Simulation summary

[r2SCAN on r2SCAN+rVV10 geometries] bare Ta(110), surface Ta atom (bonded to 10 Ta, and to Ru of the adsorbate; 0.1 Å above the adsorbate-free surface's top heavy atom; one of 2 alike) beside the adsorbed product of the step RuCp2 → Ru(C5H5)* + C5H5*, coverage 0.81 per nm² (remark: the product may have lower forms): ground-state Bader charge of Ta = 0.21 e, Bader charge of Ta with the core hole (hole charge included) = -0.52 e